compound & space group & system & lab value & functional & result \\
\hline
orthorhombic Cd2BeTe3 & Cmc2_1, #36 & - & - & r2SCAN+rVV10 & density ρ 5.71 g/cm^3; energy relative to competing phases 13 meV per atom; cohesion energy 2.83 eV/atom \\
orthorhombic Ca2GaSn & Amm2, #38 & - & - & r2SCAN meta-GGA & density ρ 3.93 g/cm^3; energy relative to competing phases 17 meV per atom; cohesion energy 3.25 eV/atom; D(E_F) 0.27 per eV per atom \\
rhombohedral ordered In0.5Al0.5O & R-3m, #166 & - & - & GGA-PBEsol & density ρ 6.16 g/cm^3; energy relative to competing phases 64 meV per atom; D(E_F) 0.01 per eV per atom \\
hexagonal Ce2Co12Ge7 & P-6, #174 & - & - & r2SCAN meta-GGA & density ρ 8.66 g/cm^3; energy relative to competing phases 90 meV per atom; cohesion energy 4.57 eV/atom; D(E_F) 0.71 per eV per atom \\
OsAl2 & I4/mmm & - & - & r2SCAN-L & density ρ 9.77 g/cm^3 \\
triclinic Ag16TiGe7O24 & P1, #1 & - & - & HSE06 hybrid DFT & density ρ 6.25 g/cm^3; energy relative to competing phases 16 meV per atom \\
triclinic NiTe7Se8O32 & P1, #1 & - & - & r2SCAN meta-GGA & density ρ 4.73 g/cm^3; energy relative to competing phases 30 meV per atom; cohesion energy 3.62 eV/atom \\
tetragonal MnRh4In3 & P4/mmm, #123 & - & - & r2SCAN+rVV10 & density ρ 10.70 g/cm^3; energy relative to competing phases 0 meV per atom; cohesion energy 4.85 eV/atom; D(E_F) 0.19 per eV per atom \\
monoclinic NbTe5 & P2_1/m, #11 & - & - & r2SCAN+D4 & density ρ 6.19 g/cm^3; energy relative to competing phases 57 meV per atom; D(E_F) 0.25 per eV per atom \\
orthorhombic Hf24AlGe15 & Imm2, #44 & - & - & r2SCAN meta-GGA & density ρ 11.93 g/cm^3; energy relative to competing phases 9 meV per atom; cohesion energy 6.10 eV/atom; D(E_F) 0.64 per eV per atom \\
Tb2Co2Al & Immm & - & - & r2SCAN meta-GGA & density ρ 8.19 g/cm^3; energy relative to competing phases 12 meV per atom; D(E_F) 0.70 per eV per atom \\
monoclinic GdICl2 & P2_1/m, #11 & - & - & r2SCAN meta-GGA & density ρ 4.89 g/cm^3; energy relative to competing phases 14 meV per atom; cohesion energy 4.23 eV/atom \\
triclinic LiAg5Cd4 & P-1, #2 & - & - & r2SCAN meta-GGA & density ρ 9.07 g/cm^3; energy relative to competing phases 10 meV per atom; cohesion energy 2.13 eV/atom; D(E_F) 0.27 per eV per atom \\
monoclinic IrVO5 & C2/c, #15 & - & - & r2SCAN+U & density ρ 5.86 g/cm^3; energy relative to competing phases 54 meV per atom; D(E_F) 0.11 per eV per atom \\
hexagonal ErPdPb & P-62m, #189 & - & - & r2SCAN meta-GGA & density ρ 12.06 g/cm^3; energy relative to competing phases -35 meV per atom; D(E_F) 0.29 per eV per atom \\
tetragonal LuCu2O4 & I4_1/a, #88 & - & - & r2SCAN meta-GGA & density ρ 8.26 g/cm^3; energy relative to competing phases -65 meV per atom; cohesion energy 5.24 eV/atom \\
PtGe15Te8Se8 & P1 & - & - & r2SCANh & density ρ 5.91 g/cm^3; energy relative to competing phases 137 meV per atom \\
NaSr4B3N6 & Im-3m & - & density 3.754 g/cm³ (cubic, calculated from X-ray cell) & r2SCAN meta-GGA & density ρ 3.81 g/cm^3; energy relative to competing phases -61 meV per atom; cohesion energy 5.22 eV/atom \\
rhombohedral Ca2Pt3Si & R-3m, #166 & - & - & r2SCANh & density ρ 10.76 g/cm^3; energy relative to competing phases 2 meV per atom \\
stannite Ag2ZnSnTe4 & - & - & - & r2SCAN+rVV10 & density ρ 5.97 g/cm^3; energy relative to competing phases 35 meV per atom; cohesion energy 2.88 eV/atom \\
HfNiBi & F-43m & no spin & - & r2SCAN meta-GGA & density ρ 12.35 g/cm^3; cohesion energy 4.67 eV/atom; D(E_F) 0.558 per eV per atom \\
triclinic MgZr6N & P-1, #2 & - & - & r2SCAN meta-GGA & density ρ 5.82 g/cm^3; energy relative to competing phases 98 meV per atom; cohesion energy 5.51 eV/atom; D(E_F) 0.77 per eV per atom \\
orthorhombic MnIr4Ga3 & Pmmm, #47 & - & - & r2SCAN meta-GGA & density ρ 15.45 g/cm^3; energy relative to competing phases 9 meV per atom; cohesion energy 5.49 eV/atom; D(E_F) 0.19 per eV per atom \\
tetragonal LaNi2Ge2 & I4/mmm, #139 & - & - & r2SCAN meta-GGA & density ρ 7.69 g/cm^3; energy relative to competing phases -26 meV per atom; cohesion energy 4.90 eV/atom; D(E_F) 0.80 per eV per atom \\